{"formula": "amorphous InGaZnO4 of low density (5.24 g/cm³)", "case": "O atom (bonded to 2 In and 1 Ga; 3.90 Å from the defect) at an O vacancy (charge 0; the missing O was bonded to 1 Ga and 2 Zn; nearest metals Zn at 1.4 Å, Zn at 1.6 Å, Ga at 1.6 Å, Zn at 3.5 Å and Ga at 3.6 Å)", "xc": "r2SCAN meta-GGA", "remark": "such values missed their lab check; a learned potential made the glass", "¹⁷O QCC (C_Q) [MHz]": 4.17, "quadrupole asymmetry parameter η": 0.85}
{"formula": "a-InGaO (In:Ga = 1:1)", "case": "O atom (bonded to 3 In and 1 Ga; 3.06 Å from the defect) at interstitial H (charge -1; as H on metal; nearest metals In at 1.8 Å, Ga at 2.1 Å, In at 2.3 Å, Ga at 3.3 Å and In at 3.4 Å)", "xc": "HSE06 on r2SCAN geometries", "remark": "such values missed their lab check; a learned potential made the glass; usually not the lowest form at this charge; the sign means little, as η is near 1", "¹⁷O QCC (C_Q) [MHz]": 1.81}
{"formula": "a-InGaZnO (In:Ga:Zn = 2:1:1)", "case": "O atom (bonded to 1 In, 1 Ga and 1 Zn at 1.83 to 2.17 Å), defect-free, melt-quenched sample 7", "xc": "LAK on r2SCAN geometries", "remark": "such values missed their lab check; a learned potential made the glass", "¹⁷O QCC (C_Q) [MHz]": 4.67}
{"formula": "a-InGaZnO (In:Ga:Zn = 5:1:3)", "case": "O atom (bonded to 1 In, 1 Ga and 2 Zn; to 1 In, 1 Ga and 1 Zn without the defect; 3.92 Å from the defect) at an O vacancy (charge 0; the missing O was bonded to 4 In; nearest metals In at 1.7 Å, In at 1.9 Å, In at 2.1 Å, In at 2.6 Å and Zn at 3.2 Å)", "xc": "r2SCAN meta-GGA", "remark": "such values missed their lab check; a learned potential made the glass; it may ionize in a larger cell; the sign means little, as η is near 1", "¹⁷O QCC (C_Q) [MHz]": -3.34, "quadrupole asymmetry parameter η": 0.91}
{"formula": "a-InGaZnO (In:Ga:Zn = 1:1:2)", "case": "O atom (bonded to 1 Ga and 2 Zn; to 1 Ga and 3 Zn without the defect; 3.80 Å from the defect) at interstitial H (charge +1; as a hydroxyl; nearest metals Zn at 2.3 Å, Zn at 2.6 Å, Zn at 2.6 Å, In at 2.7 Å and In at 2.8 Å)", "xc": "r2SCAN meta-GGA", "remark": "such values missed their lab check; a learned potential made the glass", "¹⁷O QCC (C_Q) [MHz]": -4.63, "quadrupole asymmetry parameter η": 0.89}
{"formula": "a-InGaZnO (In:Ga:Zn = 2:2:1)", "case": "O atom (bonded to 2 In, 1 Ga and 1 Zn at 1.93 to 2.30 Å), defect-free, melt-quenched sample 6", "xc": "LAK on r2SCAN geometries", "remark": "such values missed their lab check; a learned potential made the glass", "¹⁷O QCC (C_Q) [MHz]": 2.07}
{"formula": "amorphous Ga2O3", "case": "O atom (bonded to 3 Ga; 3.30 Å from the defect) at an O vacancy (charge 0; the missing O was bonded to 2 Ga; nearest metals Ga at 1.3 Å, Ga at 1.6 Å, Ga at 3.0 Å, Ga at 3.5 Å and Ga at 3.7 Å)", "xc": "HSE06 on r2SCAN geometries", "remark": "such values missed their lab check; a learned potential made the glass; includes a lasting rearrangement of the glass", "¹⁷O QCC (C_Q) [MHz]": 3.84}
{"formula": "a-InGaZnO (In:Ga:Zn = 10:1:1)", "case": "O atom (bonded to 3 In; to 4 In without the defect; 2.93 Å from the defect) at an O vacancy holding one H (charge +1; as H on metal; the missing O was bonded to 3 In; nearest metals In at 2.0 Å, In at 2.3 Å, In at 2.4 Å, In at 3.1 Å and In at 3.6 Å)", "xc": "r2SCAN meta-GGA", "remark": "such values missed their lab check; a learned potential made the glass", "¹⁷O QCC (C_Q) [MHz]": 2.74, "quadrupole asymmetry parameter η": 0.83}